PET-OMat-S (machine-learned potential) run on CdZn3STe3 (Amm2) finished: Debye temperature from elastic constants = 214.7 K
vdW-DF2 run on La4CuIn3 (Pmm2) finished: average volume per atom = 33.6 Å^3/atom
LDA run on CsRbNaIrCl6 (F-43m) (remark: doubtful: it includes the strain energy of another functional's geometry) finished: enthalpy of mixing ΔH_mix from the Fm-3m end members Rb2NaIrCl6 and Cs2NaIrCl6 = 0.978 meV per atom
MACE-MPA-0+D3(BJ) (machine-learned potential) run on B1 CaTe, +4.5% biaxial strain in the (110) plane finished: strain energy per atom = 30.12 meV per atom, mean biaxial stress (tension positive) = 3.189 GPa
PET-OMat-S (machine-learned potential) run on Zr5ScC3 (Cm) finished: v_t (polycrystal) = 2.911 km s⁻¹, Debye temperature from elastic constants = 374.6 K
HSE06 run on InGa4As4Sb (R3m) finished: theoretical band gap = 0.00 eV
PBEsol run on AlBNP (P3m1), at 15 GPa finished: average volume per atom = 10.6 Å^3/atom
AM05 run on LaNiBi (F-43m) finished: E_form = -0.70 eV/atom
r2SCAN run on Fr3CsBr4Cl4 (Amm2) finished: average volume per atom = 43.4 Å^3/atom
PET-OMat-S (machine-learned potential) run on Li2Be2PBi (P4mm) finished: C44 = 29.47 GPa, Voigt-Reuss-Hill Poisson ratio ν_VRH = 0.322, polycrystalline longitudinal sound velocity = 4.011 km s⁻¹, v_t (polycrystal) = 2.053 km s⁻¹, Debye temperature from elastic constants = 271.1 K
M05-2X run on CsNaMg2As2 (P4mm), on the lattice of CsNaMg2P2 finished: theoretical band gap = 3.49 eV
r2SCAN run on TiTaNb4N6 (P-6m2) finished: resistivity ρ at 300 K = 33.8 μΩ cm
PBEsol run on B4N2AsP (Pm) finished: E_form = -0.20 eV/atom
r2SCAN-L run on InAl3P2As2 (R3m), +1% biaxial strain in the (0001) plane finished: strain energy per atom = 2.039 meV per atom, mean biaxial stress (tension positive) = 1.602 GPa
r2SCAN run on Sr4CdAg3In4 (Pm) finished: average distance from Ag to its 10 nearest neighbors = 3.292 Å, average distance from Cd to its 10 nearest neighbors = 3.330 Å
HSE06 run on CsAlSe3 (Cc), +0.8% biaxial strain in the (001) plane finished: theoretical band gap = 2.84 eV
r2SCAN run on CsZnInBr6 (P312) finished: average volume per atom = 37.5 Å^3/atom
PET-OMat-S (machine-learned potential) run on SrRu2GeAs (I4mm), +3% biaxial strain in the (001) plane, other dimensions held finished: lowest ω_opt(Γ) (< 0 if imaginary) = 93.00 cm⁻¹
LDA run on CsZnTlF4 (I4mm) (remark: without LO-TO splitting) finished: highest-frequency Γ mode without LO–TO splitting = 407 cm⁻¹
r2SCAN run on Be2PAt (I-42d) finished: average volume per atom = 20.9 Å^3/atom
r2SCAN run on LaInSe2 (Amm2) (remark: without LO-TO splitting) finished: highest-frequency Γ mode without LO–TO splitting = 200 cm⁻¹
r2SCAN+D3(BJ) run on NbTiS4 (P-1) finished: ρ = 3.898 g/cm³, mean nearest-neighbour (NN) spacing = 2.432 Å, average distance from Ti to its 6 nearest neighbors = 2.427 Å
HSE06 run on Mg2ZnAs2 (P3m1), -0.75% biaxial strain in the (0001) plane finished: theoretical band gap = 1.20 eV
HSE06 run on TiCu3In2 (P4/mmm) finished: D(E) averaged from about 0.2 eV below to about 0.2 eV above E_F = 0.251 states/eV per atom, spin polarization around the Fermi energy = 6.76 %, maximum local spin moment = 0.720 μ_B